Simulation summary

compound & case & functional & remark & E$_{vac}$ − E$_{CBM}$ [eV] \\
\hline
MoSe2 & sheet & RPBE & - & 3.9 \\
ordered Hf$_{0.5}$Zr$_{0.5}$Se$_{2}$ & ultrathin sheet & PBE & - & 5.1 \\
GeBi$_{2}$Te$_{4}$ & ultrathin sheet & WC & doubtful & 4.8 \\
BiGaTe3 & sheet & LDA & doubtful & 4.3 \\
thallium bromide & ultrathin sheet, in-plane ε$_{xx}$ = ε$_{yy}$ = +0.8% & r²SCAN & - & 2.3 \\
GeSb$_{2}$Se$_{2}$Te$_{2}$ & ultrathin sheet & LDA & doubtful: the k-points may have missed a band edge, or a crossing of bands & 5.2 \\
ordered HfPtSe$_{1.5}$S$_{2.5}$ & ultrathin sheet & HSE06@PBE & - & 4.5 \\
Cr2IBr5 & sheet, -1% biaxial strain in its plane & PBE & doubtful & 4.4 \\
CrFeBr6 & sheet, +1.6% biaxial strain in its plane & revPBE & not the ground state & 5.9 \\
BiAgPCl & ultrathin sheet, in-plane ε$_{xx}$ = ε$_{yy}$ = +1% & rSCAN & doubtful & 3.4 \\
hafnium diselenide & ultrathin sheet, in-plane ε$_{xx}$ = ε$_{yy}$ = +1.6% & PBE & - & 5.0 \\
boron antimonide & ultrathin sheet & HSE06 & - & 4.2 \\